Calculated properties

Crystal & Symmetry & Case & Functional & Remark & Result \\
\hline
hexagonal SiC (4H, P6₃mc) with 3.0×10²¹ Al atoms/cm³ occupying 6.25% of the Si positions & - & neutral impurity under periodic boundary conditions, hexagonal-layer site surrounded by 4 C, site-symmetry group 3m, cell held at the undoped r2SCAN lattice, without spin-orbit coupling & HSE06 on r2SCAN geometries & this method missed its lab check; another form is close in energy, and other methods may prefer it; the mass is rough, as the band is strongly mixed & hole optical mass 1.23 mₑ; unscreened plasma energy ħω_p 1.84 eV \\
amorphous multicomponent oxide with In, Ga and Zn cations in a mole ratio of 1:1:2 & - & O atom (bonded to 1 In, 1 Ga and 1 Zn at 1.89 to 2.08 Å), no defects, quench #5 & LAK on r2SCAN geometries & such values missed their lab check; a learned potential made the glass; the sign means little, as η is near 1 & ¹⁷O quadrupole coupling constant (C_Q) 3.90 MHz \\
alpha-quartz SiO2 & P3221 & Hf on Si's site next to a vacancy of O, net spin 1 μB at charge +1 and 0 μB at charge 0 & hybrid DFT (HSE06) & one charge is never the lowest (negative U); such values missed their lab check & E_rel (q = +1, from the q = 0 geometry) 1.43 eV; Huang–Rhys factor for lattice relaxation after the charge-state change 0 → +1, evaluated in charge state +1 34; 1D effective phonon energy ħΩ, charge +1, +1/0 CCD 35 meV; E_rel (q = 0, from the q = +1 geometry) 1.61 eV; Huang–Rhys factor for lattice relaxation after the charge-state change +1 → 0, evaluated in charge state 0 32; 1D effective phonon energy ħΩ, charge 0, +1/0 CCD 43 meV \\
substitutional Sb on the Se site in freestanding InSe monolayer & - & - & hybrid DFT (HSE06) & a lower bound, as the guest's own compounds aren't counted; not checked against measurements & defect formation energy in the neutral charge state, In-rich limit, elemental solid Sb reference 0.92 eV; defect formation energy in the neutral charge state, Se-rich limit, elemental solid Sb reference 2.21 eV \\
first transition state for Si-O bond cleavage by H₃PO₄ with H₃O⁺ in the SiO₂ cluster model Si(OSiH₃)(OH)₂-OSiH₃ in water & - & 3 further explicit waters, etchant at 1 mol/L, its parts already together, associative path; at this point: Si-O forms & B3LYP-D4/C-PCM & - & interatomic distance r(Si-O) for the bond to the departing group 1.654 Å; imag. freq. (abs. value) 106 cm-1; bond-forming Si–O distance 2.267 Å; angle θ between the incipient bond and the bond to the leaving group (LG) 83 deg \\
amorphous multicomponent oxide with In, Ga and Zn cations in a mole ratio of 3:1:1 & - & In atom (bonded to 6 O; 3.51 Å from the defect) at an O vacancy holding two H (charge 0; as two H on metals; the missing O was bonded to 1 In and 3 Zn; nearest metals Zn at 1.9 Å, Zn at 2.1 Å, In at 2.1 Å, Zn at 2.8 Å and Zn at 3.3 Å) & LAK on r2SCAN geometries & such values missed their lab check, which had only other elements; a learned potential made the glass & quadrupole coupling constant C_Q of ¹¹⁵In 208 MHz \\
single molybdenum solute atom on a substitutional site 5.4 Å below the (100) surface of copper & - & - & r2SCAN+rVV10 on rescaled rev-vdW-DF2 geometries & the same calculation in rev-vdW-DF2 missed its lab check on pure metals & substitutional formation energy E_form (Mo supplied by solid molybdenum, Cu removed to solid copper) 1.86 eV \\
180° DW on (010) in o-ZrO₂ (Pca21) & - & with the tetragonal pattern reversed and the polar layers in register, which is locally Pbca, strained across the polar axis by -3% along a and 0% along b & r2SCAN+rVV10 & not checked against measurements & EDW -42 mJ/m²; domain-wall migration barrier for a one-step shift of the whole wall, with O staying in its cation tetrahedron 324.1 mJ/m²; critical field for rigid domain-wall motion at 0 K with oxygen remaining in its cation tetrahedron 19 MV/cm; ΔP across the wall (O staying in its cation tetrahedron) 115.8 μC cm⁻²; excess thickness due to the domain wall -3 pm \\
pyridine adsorbed on amorphous HfO2 with 6.7 F per nm² & - & adsorbed without dissociation, 0.84/nm² & rev-vdW-DF2//r2SCAN+rVV10 & not checked against measurements; one small patch, and a learned potential made the glass; the surface is metastable, as it has a lower form & adsorption energy (negative if bound) -1.48 eV \\
rutile SnO₂ & - & Hf-for-Sn substitution (Hf_Sn), charge q = 0, n_def = 1×10²⁰ cm⁻³ & PBEsol (partly with r2SCAN force constants) + T-matrix and Boltzmann transport & the same calculation in r2SCAN missed its lab check & κ_lat perpendicular to c at 300 K 27.6 W/m-K; κph(300 K) along c 40.0 W/m-K \\
pristine Ru(0001) & - & C atom (bonded to F, and to 3 Ru of the surface) of intact adsorbed CF, areal coverage of 0.99 per square nanometer & RPBE ΔSCF on r2SCAN+rVV10 geometries & its lab check passed, but had no case like this & binding energy Eb of the carbon 1s level with respect to the Fermi energy after calibration to one experimental line 284.88 eV \\
the gas-phase reaction Te(nPr)Cl → TeCl + nPr & - & - & ωB97M-V//PBE0-D3(BJ) & spin-orbit coupling is treated only roughly & bond dissociation enthalpy, ΔH_298 213.8 kJ mol⁻¹; Gibbs energy change on reaction at 298 K and 1 bar 164 kJ mol⁻¹; Gibbs energy change on reaction at 500 K and 1 bar 129 kJ mol⁻¹; Gibbs energy change on reaction at 700 K and 1 bar 94 kJ mol⁻¹ \\
amorphous-phase InGaZnO₄ & - & O atom (bonded to 2 Ga and 1 Zn; 3.69 Å from the defect) at interstitial H (charge -1; as a hydroxyl; nearest metals Ga at 2.6 Å, Zn at 2.6 Å, Zn at 2.7 Å, In at 3.0 Å and Ga at 3.2 Å) & DFT (r2SCAN) & such values missed their lab check; a learned potential made the glass; it may ionize in a larger cell; metals trap two of the electrons, and in HSE06 such forms are almost never as stable as charge +1; includes a lasting rearrangement of the glass & ¹⁷O quadrupole coupling constant (C_Q) 4.94 MHz; electric field gradient asymmetry parameter 0.63 \\
an antiparallel bilayer of MoS2 midway between AbA BaB and AbA CbC stacking & - & sites lettered from the bottom, anions in capitals & DFT (LDA) & not checked against measurements & energy relative to AbA BaB stacking 27.38 meV per unit cell; interlayer distance between facing atomic planes 3.084 Å \\
product complex of the gas-phase protolysis Mo(CH2CHCH2)Cp(CO)2 + HI → MoCpI(CO)2 + CH3CHCH2 & - & multiplicity = 1 & ωB97M-V//ωB97X-D3(BJ) & not checked against measurements & enthalpy at 298 K with respect to the infinitely separated reactants -92.1 kJ mol⁻¹ \\
gaseous ReS2⁻ & - & triplet, anion of: rhenium disulfide & ωB97X-D3(BJ) & - & energy of zero-point vibrations 0.071 eV \\
rutile TiO2 with 2 Al for Ti and 1 O vacancy in 16 formula units & - & one quasi-random cell, stress-free, space group Cm, the ideal rutile cell's axes a ≤ b & PBEsol on r2SCAN+rVV10 geometries & this method missed its lab check & optical dielectric constant ε_opt (E ∥ a) 6.36; ion-clamped dielectric constant along b 6.36; optical permittivity ε∞ along c 7.51 \\
the aqueous cleavage of the Si-H bond of Si(OSiH3)(SiH3)2-H (a cluster model of silicon's native oxide) by F⁻ & - & 3 further explicit waters, etchant at 1 mol/L, associative path & ωB97M-V/SMD//B3LYP-D4 & this method missed its lab check & Gibbs free energy barrier at 25 °C (largest rise from the reactants or any preceding minimum) 88.5 kJ mol⁻¹; log10 k (Eyring, per bond, k in s⁻¹, 25 °C, 1 M etchant) -2.7; log_10 of the per-bond second-order Eyring rate constant (M⁻¹ s⁻¹) at 25 °C in the dilute limit -2.7 \\
an isolated pair of neutral Mo and Te atoms & - & lowest electronic state found, relative to the separate atoms & scalar-relativistic ωB97M-V & not checked against measurements & E_int at R = 2.4 Å -2.232 eV \\
gaseous SiCl3(NH3) & - & name: amminetrichlorosilicon & ωB97X-D3(BJ) & - & energy of zero-point vibrations 1.170 eV; min. harmonic vib. freq. 97 cm-1; largest harmonic wavenumber 3643 cm-1 \\
the aqueous cleavage of the Si-O bond of Si(OH)2F-OSi(OH)3 (a cluster model of SiO2) by F⁻ with NH4⁺ & - & 3 further explicit waters, etchant at 1 mol/L, its parts already together, associative path & ωB97M-V/SMD//B3LYP-D4 & this method missed its lab check; the change with temperature is unreliable & Gibbs free energy barrier at 80 °C (largest rise from the reactants or any preceding minimum) 62.9 kJ mol⁻¹; log10 of the pseudo-first-order Eyring rate constant per bond in s⁻¹ at 80 °C and 1 mol/L preassociated etchant 3.6 \\
C on As's site in free-standing monolayer arsenene (buckled honeycomb) & - & - & r2SCAN+rVV10 & such values missed their lab check & (1+/0) CTL above the VBM -0.05 eV; (1+/0) CTL below the CBM 1.97 eV; vacuum-aligned ε(+1/0) -5.72 eV; (0/1−) CTL above the VBM 1.73 eV; (0/1−) CTL below the CBM 0.19 eV; vacuum-aligned ε(0/-1) -3.93 eV \\
reaction 3 Al(CH3CH(CH2)CH3)3(g) + Ti(C6H6)2(g) → Al3Ti(s) + 2 C6H6(g) + 9 CH3C(CH2)CH3(g) + 9/2 H2(g) & - & - & rev-vdW-DF2 & this method missed its lab check, putting depositions too far uphill & reaction energy (electronic) 4.74 eV; ΔG at 200 °C with each gas at 1 bar -4.48 eV; ΔG at 300 °C with each gas at 1 bar -6.13 eV; ΔG at 400 °C with each gas at 1 bar -7.79 eV \\
Ge(111) with a monolayer of H (one on each outermost Ge atom) & - & etch step (*Ge)3GeH + H2O(g) + NH3(g) → (*Ge)3Ge(OH) + H2(g) + NH3(g) (H2O replacing H, with NH3 as the proton's relay), simulation box with 1.25 nm² in-plane area & r2SCAN+rVV10 & - & lower bound on the imaginary frequency of the transition state 549 cm-1 \\
Si(111) with a monolayer of H (one on each outermost Si atom) & - & etch step (*Si)Si(OH)3 + H2O2(g) → *Si(OH) + Si(OH)4(g) (H2O2 breaking the last Si-Si back bond; once the site has reacted with 2 H2O), simulation box with 1.15 nm² in-plane area & HSE06-D3(BJ)//r2SCAN+rVV10 & its k-points omit Γ, so the gap may be too wide & theoretical thin-slab bandgap (before the etch step, surface states included) 1.93 eV; pre-reaction highest occupied energy level of the slab with respect to vacuum -5.13 eV; slab conduction band minimum (CBM) including surface states, relative to vacuum, before reaction -3.20 eV \\
vitreous Al₃O₃N & - & one H2 molecule, transition state at the bottleneck of one cell, in a ring of 4 Al, 1 N and 3 O atoms, centered 0.94 Å from the nearest atom of the unperturbed glass, shortest contact H–O 1.60 Å & r2SCAN+rVV10 & a learned potential made the glass; bonds of the glass change; for the intact gas, which may also react with the glass & net Bader charge on the molecule -0.07 e; bond distance within the molecule 0.759 Å; maximum host-atom displacement 1.00 Å; E_strain (glass) 1.09 eV; strain energy remaining after removal of the gas 0.25 eV \\
amorphous multicomponent oxide with In, Ga and Zn cations in a mole ratio of 10:1:1 & - & O atom (bonded to 3 In and 1 Zn; 3.42 Å from the defect) at an O vacancy (charge +2; the missing O was bonded to 3 In; nearest metals In at 2.4 Å, In at 2.6 Å, In at 2.9 Å, In at 2.9 Å and Zn at 3.2 Å) & DFT (r2SCAN) & not checked against measurements; a learned potential made the glass; without the cell's charged background, about 0.2 eV higher per unit of positive charge; with the core hole its sign may differ & ΔEB(O 1s, initial state) with respect to the pristine-film O average 0.53 eV; initial-state contribution to the O 1s binding energy shift, referenced to the same atom with no defect present 0.21 eV \\
gas-phase ion-pair formation e⁻ + MoPhF5 → MoPhF4⁺ (rearranged) + F⁻ + e⁻ & - & - & ωB97M-V//ωB97X-D3(BJ) & not checked against measurements; a ground state's spin is unsure & thermochemical threshold at 0 K 8.13 eV \\
Mo & Im-3m & F trapped at a vacancy, vacancies in equilibrium, under 1 bar of F2, if no compound forms & PBEsol on rescaled r2SCAN geometries & not checked against measurements & log10 of the equilibrium concentration of dissolved F in atoms per host atom at 100 °C -19.6; log10 of the equilibrium concentration of dissolved F in atoms per host atom at 400 °C -12.2; log10 of the equilibrium concentration of dissolved F in atoms per host atom at 800 °C -8.7 \\
NbI* + H* → Nb* + HI* on the silicon-terminated (101̄2) surface of NbSi₂ & - & - & harmonic transition-state theory on r2SCAN+rVV10//rev-vdW-DF2 & the same calculation in rev-vdW-DF2 missed its lab check on barriers; the surface itself rearranges & log10 kb (s⁻¹ per site, unit coverages) at 300 °C 9.9 \\
gas-phase electron-impact dissociative ionization CoH₂Cl + e⁻ → H⁺ + CoHCl + 2e⁻ & - & - & r2SCAN-D4//ωB97X-D3(BJ) & not checked against measurements; a ground state's spin is unsure; a species has a lower, rearranged form & thermochemical threshold at 0 K 14.76 eV \\
beta-Ga₂O₃ & C2/m & Sb diffusing interstitially, path: the lowest for long-range travel along one line, charge +3 & DFT (r2SCAN) & a rival form or path lies close; not checked against measurements & lowest principal value of the migration dipole tensor, P_saddle − ⟨P_ground⟩ with the ground state averaged over its orientations (positive when it dilates the lattice) -2.6 eV; intermediate principal component of the activation elastic dipole, saddle point minus orientation-averaged ground state (positive if it expands the crystal) 10.1 eV; largest eigenvalue of ΔPij = Pij(saddle) − ⟨Pij(ground state)⟩ averaged over orientations (positive for lattice expansion) 19.7 eV \\